Within G0W0@ωB97X-D3(BJ)//ωB97X-D3(BJ), gaseous Ga(OiPr)2 (name: diisopropoxogallium) (remark: not checked against measurements) is found to have a binding energy of occupied level 1 (counted from the highest, with levels of like energy grouped) of 8.0 eV, a binding energy of occupied level 2 (counted from the highest, with levels of like energy grouped) of 9.8 eV, a binding energy of occupied level 3 (counted from the highest, with levels of like energy grouped) of 10.1 eV, a binding energy of occupied level 4 (counted from the highest, with levels of like energy grouped) of 10.4 eV, a binding energy of occupied level 5 (counted from the highest, with levels of like energy grouped) of 10.8 eV and a binding energy of occupied level 6 (counted from the highest, with levels of like energy grouped) of 11.6 eV.
gaseous MoOBr2 (name: dibromooxomolybdenum) was studied in G0W0@ωB97X-D3(BJ)//ωB97X-D3(BJ) (remark: not checked against measurements), where its binding energy of occupied level 1 (counted from the highest, with levels of like energy grouped) equals 9.3 eV, its binding energy of occupied level 2 (counted from the highest, with levels of like energy grouped) equals 10.0 eV, its binding energy of occupied level 3 (counted from the highest, with levels of like energy grouped) equals 11.1 eV, its binding energy of occupied level 4 (counted from the highest, with levels of like energy grouped) equals 11.5 eV, its binding energy of occupied level 5 (counted from the highest, with levels of like energy grouped) equals 11.5 eV and its binding energy of occupied level 6 (counted from the highest, with levels of like energy grouped) equals 12.0 eV.